DFT results

r2SCAN+D3(BJ)-ATM run on Y2LuScO6(001) (P2_1/c, #14), film 8.6 angstroms in thickness finished: ionization potential = 5.70 eV
r2SCAN+D3(BJ) run on Bi2Sb2STe5 (Cm), sheet, 1 layer finished: ionization potential = 5.22 eV
DFT-HSE06 run on BaAu3Bi3(0001) (P6_3/m, #176), film 7.2 angstroms in thickness finished: ionization potential = 3.99 eV
HSEsol run on wurtzite cadmium oxide(11-20), film 3.6 angstroms in thickness finished: ionization potential = 7.01 eV
DFT (LDA) run on YGe2NbO6 (Amm2), (010) surface, 6.2 Å film finished: ionization potential = 6.45 eV
DFT-HSE06 run on Sn2Pt2SSe7 (Cm, #8), nanosheet, 2-layer-thick film (remark: doubtful) finished: ionization potential = 6.18 eV
optPBE-vdW run on Ca2LuSbO6 (R-3), (11-20) surface, 11.4 Å film finished: ionization potential = 5.95 eV
DFT-HSE06 run on Sr2SbBr, film, in (001) orientation,, thickness ≈ 10 Å, indexed as {100} in the underlying cubic cell, Bi substituted for the outermost Sb finished: ionization potential = 4.17 eV
DFT-HSE06 run on InSe2, nanosheet finished: ionization potential = 6.12 eV
DFT-r2SCAN run on Ba2NiF6, film, in (0001) orientation,, around 9 Å in thickness, indices relative to the ordered structure's axes, outermost Ba exchanged for Ca finished: ionization potential = 5.86 eV
DFT-PBEsol run on NaRuBi2O6(001) (P2_1/c, #14), film 4.0 angstroms in thickness (remark: not the ground state) finished: ionization potential = 4.06 eV
DFT (LDA) run on Al2Si2O7, film, in (010) orientation,, around 12 Å in thickness, indices relative to the ordered structure's axes, outermost Al exchanged for In finished: ionization potential = 6.52 eV
BEEF-vdW run on Cs3Ag2Cl3Br2(100) (I4/mmm, #139), film 7.7 angstroms in thickness finished: ionization potential = 5.32 eV
DFT-HSE06 run on GaAl4As2Sb3 (Cm), (010) surface, 8.4 Å film finished: ionization potential = 5.41 eV
DFT-PBEsol run on Sn (P63/mmc), (0001) surface, 7.6 Å film, hydrogen-capped finished: ionization potential = 4.66 eV
r2SCAN+D3(BJ) run on AsSe2 (C2/m, #12), nanosheet, 2-layer-thick film (remark: doubtful) finished: ionization potential = 5.00 eV
DFT-HSE06 run on ordered AlP0.6Sb0.4(100) (Imm2, #44), film 6.1 angstroms in thickness finished: ionization potential = 5.63 eV
DFT (LDA) run on IrAsTe (P21/c), (001) surface, 12.4 Å film finished: ionization potential = 4.99 eV
r2SCAN+rVV10+SOC run on titanium dibromide (TiBr2) (C2/m, #12), nanosheet, 4-layer-thick film finished: ionization potential = 4.47 eV
DFT (LDA) run on Fr2AsOF5(100) (I4mm, #107), film 12.7 angstroms in thickness finished: ionization potential = 6.01 eV
r2SCAN+D3(BJ) run on NaGaSi(11-20) (P6_3/mmc, #194), film 8.2 angstroms in thickness finished: ionization potential = 4.18 eV
DFT-HSE06 run on InBiO4 (Cmmm), (010) surface, 10.6 Å film finished: ionization potential = 8.52 eV
N12 run on Sr2Ag2PBi(11-20) (P3m1, #156), film 6.9 angstroms in thickness finished: ionization potential = 3.66 eV
r2SCAN+D3(BJ) run on PdZnF6(11-20) (R-3, #148), film 7.5 angstroms in thickness finished: ionization potential = 8.96 eV